Simulation summary

Q: What does DFT (r2SCAN) give for a (0 0 1)-oriented orthorhombic Ir1 O1 Ti3 surface (Cmcm, no. 63)?
A: The specific surface energy is 2.33 J/m^2.

Q: What does DFT (r2SCAN) give for the (110) surface of Pb8Zr4Ti3SiO24 (I4mm)?
A: The specific surface energy is 0.84 J/m^2.

Task: estimate the DFT (r2SCAN) result for rhombohedral As1 Li1 Tl2 (R3m, no. 160).
Answer: V/N 26.6 Å³ per atom

Q: What does r2SCAN+rVV10 give for Pd20Te7 (R-3)?
A: The shear modulus is 25 GPa and the modulus of elasticity is 70 GPa.